Formula  Space group  System  experiment  Method  Remark  Result
F1 K3 O4 Se1  No. 140  -  -  DD-RSH-CAM  -  computed max. energy gap near EF 9.682 eV; computed energy of the lowest unoccupied state relative to the highest occupied state 9.682 eV
Al3 Bi4 H4 In1 Rb4  No. 156  -  -  r²SCAN  -  mean atomic volume 28.9 Å3/atom
Ga1 N1 Ti6  No. 148  -  -  HSE06  -  density of states within about 0.2 eV of the Fermi energy 0.540 states/eV per atom
Cu2 S1 Te1  No. 122  -  -  r²SCAN  doubtful: it includes the strain energy of another functional's geometry  E_f -0.18 eV atom⁻¹
Ge2Si3  I-4m2  neutral Si vacancy (site 2 of 3), 30-atom cell, Ge-rich  -  vdW-DF2  doubtful: it includes the strain energy of another functional's geometry  formation enthalpy 2.83 eV
Ni1 O3 Si1  No. 15  -  -  r²SCAN  -  magnetic moment 0.40 Bohr magnetons per atom
Ga8P6AsSb  Amm2  neutral Ga vacancy (next to 3 P and 1 Sb), 32-atom cell, from the pure elements  -  PBEsol  -  formation enthalpy 2.69 eV
InGeS3  P-31m  sheet, 1 layer  -  rVV10  -  E_f -0.47 eV atom⁻¹
Nb3 Ti1  No. 225  (110) facet, thickness t = 9.2 Å  -  HSE06  -  WF 4.58 eV
Cu4 Ga8 Y1  No. 12  neutral C interstitial, pure-element reservoirs, 26-atom supercell  -  PET-OMAD-S (machine-learned potential)  -  formation enthalpy 2.03 eV
Ca1 N6 Sc2 Zr3  No. 2  Bi at the Zr position (site 2 of 2), substitution level 1/9  -  HSE06  doubtful: it includes the strain energy of another functional's geometry  substitutional energy 6.99 eV
Br6 K2 Ru1  No. 12  (001) facet, thickness t = 11.8 Å  -  HSE06  -  VBM depth below vacuum 6.65 eV
Mo1 W1  No. 67  -  -  r²SCAN  -  computed Eg 0.00 eV
TiCl3  C2/c  sheet, 1 layer  -  HSE12s  -  highest spin magnetic moment among all atomic sites 0.887 μ_B
Al1 Ga2 Sr2  No. 12  (010) facet, thickness t = 6.9 Å  -  r²SCAN  -  WF 3.04 eV
rock-salt CaO  Fm-3m  Sc substituting for Ca, 1 in 16  -  LDA  doubtful: it includes the strain energy of another functional's geometry  substitutional energy 0.37 eV
Al1 Ga1 In1 P3  No. 6  neutral In vacancy defect (site 1 of 2), pure-element reservoirs, 24-atom supercell  -  vdW-DF3-opt1  doubtful: it includes the strain energy of another functional's geometry  formation enthalpy 3.73 eV
CaPt4Ag  F-43m  neutral Ag-on-Pt antisite, 24-atom cell, from the pure elements  -  PBEsol  -  formation enthalpy 0.73 eV
Ni2 Rh1 Sc4 Zn1  No. 166  Ga at the Zn position, substitution level 1/4  -  r2SCAN+rVV10+SOC  -  density of states within about 0.4 eV of the Fermi energy 0.607 states/eV per atom
Hf2N2Se  Immm  -  -  PBEsol  without LO-TO splitting  highest Γ-point phonon frequency 668 1/cm
Au2 Ga1 Mg1  No. 194  (10-10) facet, thickness t = 3.8 Å  -  vdW-DF-cx  doubtful: it includes the strain energy of another functional's geometry  surface energy per unit area 1.51 J m⁻²
Ca2Ni3P4  P-4m2  Pt substituting for Ni (site 1 of 3), 1 in 12  -  HSE06  -  density of states within about 0.4 eV of the Fermi energy 0.322 states/eV per atom
Hf1 N4 Ti2 Zr1  No. 123  neutral N vacancy defect (next to 4 Hf and 2 Ti), pure-element reservoirs, 32-atom supercell  -  r²SCAN  doubtful  formation enthalpy 3.74 eV
C4 Mo1 Ti2 V1  No. 160  (11-20) facet, thickness t = 6.0 Å  -  MACE-MPA-0 (machine-learned potential)  -  surface energy per unit area 2.72 J m⁻²
S2 Sn1 Sr1  No. 11  (010) facet, thickness t = 6.2 Å  -  r²SCAN  -  electron affinity χ 3.69 eV
Bi1 Ca2 O4  No. 141  Sb at the Bi position, substitution level 1/4  -  TASK  -  density of states within about 0.4 eV of the Fermi energy 0.251 states/eV per atom
CdI2-type SnSe2  -  Pd at the Sn position, substitution level 1/9  undoped SnSe2 (P-3m1): band gap = 1.05 eV (approximate value)  B3LYP  -  computed max. energy gap near EF 1.766 eV; computed energy of the lowest unoccupied state relative to the highest occupied state 1.766 eV
LaRh2Pt3  Cmmm  -  -  HSE06  -  mean atomic volume 17.9 Å3/atom
Cu2 In1 O4 Sc1  No. 166  neutral Cu on the In site, pure-element reservoirs, 32-atom supercell  -  PBEsol  -  formation enthalpy 2.92 eV
Ag1 Al2 Ti1  No. 119  neutral Ti vacancy defect, pure-element reservoirs, 36-atom supercell  -  r2SCAN+D3(BJ)-ATM  -  formation enthalpy 1.59 eV
Te1 V2  No. 129  N at the Te position, substitution level 1/8  -  PET-OMat-S (machine-learned potential)  doubtful: it includes the strain energy of another functional's geometry  substitutional energy -1.39 eV
O2 Ru1  No. 12  -  -  HSE06  -  density of states within about 0.2 eV of the Fermi energy 0.311 states/eV per atom